Calculated properties

We ran r2SCAN meta-GGA on orthorhombic Pb4Se3Te (space group Pmmm, #47) and found that its lowest optical phonon at the zone centre (negative if imaginary) is -32.61 cm⁻¹. When chalcopyrite CuGaS2 (under uniaxial strain of -3% in the [110] direction) is calculated with PET-OMat-S (machine-learned potential), the lowest optical phonon at the zone centre (negative if imaginary) is 74.18 cm⁻¹. When trigonal C4Sn2TiZr (space group P3m1, #156) is calculated with DFT (PBEsol), the lowest optical phonon at the zone centre (negative if imaginary) is 61.60 cm⁻¹. We ran SevenNet-l3i5 (machine-learned potential) on cubic NbTi2 (space group Fd-3m, #227) and found that its lowest optical phonon at the zone centre (negative if imaginary) is -30.24 cm⁻¹.